We ran r2SCAN meta-GGA on substitutional S on the Ni site at the Σ3 (112)[11̄0] symmetric tilt grain boundary of CsCl-type NiAl (ground-state solute position, one solute per 0.80 nm² of boundary) and found that its nearest Ni neighbour distance from the S solute is 2.11 Å, its nearest Al neighbour distance from the S solute is 2.29 Å, its Bader charge of the S solute is -1.59 e and its Voronoi cell volume of the S solute is 12.8 Å3.
When S substituting for Ni at the (011) twin boundary in MnP-type NiSi (most stable site, one solute atom per 0.66 nm²) is calculated with r2SCAN meta-GGA, the nearest Ni neighbour distance from the S solute is 2.18 Å, the nearest Si neighbour distance from the S solute is 2.19 Å, the Bader charge of the S solute is -1.55 e and the Voronoi cell volume of the S solute is 13.4 Å3.